gaseous SnH3(NH2)⁻ (doublet, anion of: amidotrihydridotin) was studied in ωB97X-D3(BJ) (remark: the ion is at best metastable), where its maximum H-Sn-N angle equals 163 degrees.